monolayer of WSe2, one impact of a neutral 25 eV Xe atom, incident along the normal, aimed at a point 0.1 Å from the highest W atom, on a line that passes 1.84 Å from Se at the top and 1.87 Å from Se at the top, slab at 0 K / r2SCAN molecular dynamics (remark: not checked against measurements; one trajectory, not a mean) / final translational energy E_f of scattered Xe 3.95 eV / E_f/Ei of the scattered Xe 15.8 % / θ_out of reflected Xe w.r.t. the surface normal 5 degrees / total scattering angle of reflected Xe with respect to the incident beam direction 175 degrees